DFT results

We ran MACE-MPA-0 (machine-learned potential) on Cd2Zn4S3Se3 in Cm and found that its bulk modulus is 54 GPa.